tetragonal KTeOF3 in P4_2/n; r2SCAN meta-GGA; V_zz at the Te nucleus -58.3 ×10²¹ V/m²; quadrupole asymmetry parameter for tellurium 0.25; V_zz at the O nucleus 11.3 ×10²¹ V/m²; quadrupole asymmetry parameter for oxygen 0.60; magnitude of e²qQ/h at the O site 6.98 MHz; highest-frequency O NQR line 1.97 MHz
hexagonal CaLaPt8B2 in P6/mmm; r2SCAN meta-GGA; V_zz at the Ca nucleus 4.16 ×10²¹ V/m²; quadrupole asymmetry parameter for calcium 0.00; magnitude of e²qQ/h at the Ca site 4.10 MHz; highest-frequency Ca NQR line 0.879 MHz; V_zz at the La nucleus 15.0 ×10²¹ V/m²; quadrupole asymmetry parameter for lanthanum 0.00
tetragonal MgSc4Se5 in I4/m; r2SCAN meta-GGA; V_zz at the Mg nucleus 0.14 ×10²¹ V/m²; quadrupole asymmetry parameter for magnesium 0.00; magnitude of e²qQ/h at the Mg site 0.671 MHz; highest-frequency Mg NQR line 0.201 MHz; V_zz at the Sc nucleus 0.12 ×10²¹ V/m²; quadrupole asymmetry parameter for scandium 0.94
trigonal Y2HfN3 in P-3m1; r2SCAN meta-GGA; V_zz at the Y nucleus -2.16 ×10²¹ V/m²; quadrupole asymmetry parameter for yttrium 0.00; V_zz at the Hf nucleus 5.02 ×10²¹ V/m²; quadrupole asymmetry parameter for hafnium 0.00; magnitude of e²qQ/h at the Hf site 409 MHz; highest-frequency Hf NQR line 87.7 MHz
La2RuAgC in P4/mmm; r2SCAN meta-GGA; V_zz at the La nucleus -28.3 ×10²¹ V/m²; quadrupole asymmetry parameter for lanthanum 0.32; magnitude of e²qQ/h at the La site 141 MHz; highest-frequency La NQR line 29.9 MHz; V_zz at the Ru nucleus -29.3 ×10²¹ V/m²; quadrupole asymmetry parameter for ruthenium 0.00
tetragonal SrAgGa3 in I4mm; r2SCAN meta-GGA; V_zz at the Sr nucleus 3.09 ×10²¹ V/m²; quadrupole asymmetry parameter for strontium 0.00; magnitude of e²qQ/h at the Sr site 22.8 MHz; highest-frequency Sr NQR line 3.80 MHz; V_zz at the Ag nucleus -4.12 ×10²¹ V/m²; quadrupole asymmetry parameter for silver 0.00
trigonal Ba2Ti2F11 in P3_221; r2SCAN+U; V_zz at the Ti nucleus -3.02 ×10²¹ V/m²; quadrupole asymmetry parameter for titanium 0.96; magnitude of e²qQ/h at the Ti site 18.0 MHz; highest-frequency Ti NQR line 3.49 MHz
SrCoO3 in P63/mmc; r2SCAN+U; V_zz at the Sr nucleus 6.81 ×10²¹ V/m²; quadrupole asymmetry parameter for strontium 0.16; magnitude of e²qQ/h at the Sr site 50.2 MHz; highest-frequency Sr NQR line 8.35 MHz; V_zz at the Co nucleus -13.0 ×10²¹ V/m²; quadrupole asymmetry parameter for cobalt 0.83
monoclinic SrAgSbSe3 in P2_1/m; r2SCAN+rVV10; V_zz at the Sb nucleus -6.80 ×10²¹ V/m²; quadrupole asymmetry parameter for antimony 0.04; magnitude of e²qQ/h at the Sb site 89.3 MHz; highest-frequency Sb NQR line 26.8 MHz
AgBiCuO4 in Imma; r2SCAN+U; V_zz at the Cu nucleus -11.4 ×10²¹ V/m²; quadrupole asymmetry parameter for copper 0.18; magnitude of e²qQ/h at the Cu site 60.5 MHz; highest-frequency Cu NQR line 30.4 MHz
triclinic C4H8AgFN8 in P-1; r2SCAN+rVV10; V_zz at the Ag nucleus -20.8 ×10²¹ V/m²; quadrupole asymmetry parameter for silver 0.17; V_zz at the F nucleus -1.49 ×10²¹ V/m²; quadrupole asymmetry parameter for fluorine 0.85
tetragonal Ti4NbAu3 in P4/mmm; r2SCAN meta-GGA; V_zz at the Nb nucleus 9.06 ×10²¹ V/m²; quadrupole asymmetry parameter for niobium 0.00; magnitude of e²qQ/h at the Nb site 70.1 MHz; highest-frequency Nb NQR line 11.7 MHz
tetragonal V5B2P in I4/mcm; r2SCAN meta-GGA; V_zz at the B nucleus 0.38 ×10²¹ V/m²; quadrupole asymmetry parameter for boron 0.31; magnitude of e²qQ/h at the B site 0.377 MHz; highest-frequency B NQR line 0.192 MHz; V_zz at the P nucleus 2.31 ×10²¹ V/m²; quadrupole asymmetry parameter for phosphorus 0.00
monoclinic Sr2Ni5B4 in C2/m; r2SCAN meta-GGA; V_zz at the Sr nucleus -3.57 ×10²¹ V/m²; quadrupole asymmetry parameter for strontium 0.36; magnitude of e²qQ/h at the Sr site 26.3 MHz; highest-frequency Sr NQR line 4.34 MHz
orthorhombic CrRh4Zn3 in Pmmm; r2SCAN meta-GGA; V_zz at the Cr nucleus -0.49 ×10²¹ V/m²; quadrupole asymmetry parameter for chromium 0.75; magnitude of e²qQ/h at the Cr site 1.78 MHz; highest-frequency Cr NQR line 0.971 MHz
Ca2FeZnN in P4/mmm; r2SCAN meta-GGA; V_zz at the Ca nucleus -4.65 ×10²¹ V/m²; quadrupole asymmetry parameter for calcium 0.28; magnitude of e²qQ/h at the Ca site 4.58 MHz; highest-frequency Ca NQR line 0.974 MHz; V_zz at the Fe nucleus -8.50 ×10²¹ V/m²; quadrupole asymmetry parameter for iron 0.00